According to GLLB-SC, C$_{28}$H$_{30}$O$_{2}$S$_{2}$ (space group P-1) (P = 4 GPa) has a theoretical bandgap energy of 0.80 eV.

At the rev-vdW-DF2 level, TiSnTe4 (space group Cmc21) shows a formation enthalpy of -0.39 eV atom⁻¹.

According to r²SCAN, La$_{2}$NiAl$_{4}$Ge$_{2}$ (space group I4/mmm) (+1.2% isotropic strain within the (100) plane) has a volume per atom of 20.5 Å³/atom.

At the WC level, Al4As3Sb (space group I212121) shows a theoretical bandgap energy of 1.20 eV.

At the PBEsol level, CaCu$_{3}$PdZn$_{2}$ (space group Fmm2) (-1.6% isotropic strain within the (001) plane) shows a volume per atom of 14.6 Å³/atom.

According to PBEsol, ordered In$_{0.5}$Ga$_{0.5}$P$_{0.5}$As$_{0.5}$ (space group Pmm2) (-1.6% isotropic strain within the (001) plane) has an electron effective mass m* of 0.03 mₑ.

According to PBEsol, AgCo$_{5}$Al$_{6}$ (space group Cmmm) has an aggregate compressional wave velocity V$_{P}$ of 6.553 km s⁻¹, a S-wave velocity of the polycrystalline material of 3.514 km s⁻¹ and a θ$_{D}$^el of 509.8 K.

At the rVV10 level, C$_{5}$H$_{5}$NTe$_{3}$ (space group P-1) shows a formation enthalpy of 0.28 eV atom⁻¹.

At the r²SCAN level, Pb$_{3}$SnMgTe$_{5}$ (space group R3m) (-2% axial strain in the [11-20] direction) shows a cell parameter a of 4.518 angstrom, a c of 55.97 angstrom, a D$_{calc}$ of 7.162 g/cm³, an average nearest-neighbour interatomic distance of 3.130 angstrom, a min. Mg–1NN distance of 2.989 angstrom and a maximum first-shell Mg–neighbour separation r$_{max}$ of 3.229 angstrom.

At the LDA level, TiFeCoGe (space group F-43m) (on the lattice of CrFeCoGe) shows a density of states within about 0.2 eV of the Fermi energy of 0.775 states/eV per atom, a mean Fermi speed of 1.819 10⁵ m/s, a spin polarization near the Fermi level of 37.66 % and a maximum spin magnetic moment on a single atom of 0.406 Bohr magnetons.

According to r2SCAN+rVV10, Cr$_{3}$Mo$_{3}$Ge$_{2}$ (space group R32) has a formation enthalpy of -0.02 eV atom⁻¹.

According to r2SCAN+rVV10, CoNiFe6 (space group Cmmm) (+2.25% shear strain between [010] and [100]) has a density of states within about 0.2 eV of the Fermi energy of 0.595 states/eV per atom, a spin polarization near the Fermi level of -55.85 % and a maximum spin magnetic moment on a single atom of 2.856 Bohr magnetons.

According to PBEsol, Mg3Y4Ga (space group P4/mmm) has a density of states within about 0.2 eV of the Fermi energy of 0.959 states/eV per atom.

According to PBEsol, palmierite-type Ba$_{3}$Nb$_{2}$O$_{8}$ (+1% isotropic strain within the (0001) plane) has a hole conductivity effective mass (directional harmonic mean) of 1.609 mₑ, an E$_{strain}$ of 0.731 meV per atom and a ⟨σ$_{∥}$⟩ (tension positive) of 0.921 GPa.

At the GW (G₀W₀@r2SCAN) level, SnHg3S4 (space group P-43m) shows a theoretical bandgap energy of 1.00 eV.

At the HSE06 level, orthorhombic BrCl2Li2Rb (space group Immm) (ε_[010] = +1.6%, uniaxial) shows a theoretical E$_{g}$^dir of 6.064 eV.